Simulation summary

Task: estimate the ωB97M-V/SMD//B3LYP-D4 with no outer waters result for aqueous [CrOF4(H2O)] (distorted octahedral, singlet).
Answer: minimum chromium–fluorine Wiberg bond index 0.72, highest chromium–fluorine Wiberg bond order 0.73, Cr–oxo Wiberg bond index 2.17 and Cr–OH2 Wiberg bond index 0.14

Q: What does ωB97M-V/SMD//B3LYP-D4 with no outer waters give for CrO₂F₄²⁻ (aq) (octahedral, S = 0)?
A: The minimum chromium–fluorine Wiberg bond index is 0.32, the highest chromium–fluorine Wiberg bond order is 0.48 and the Cr–oxo Wiberg bond index is 1.87.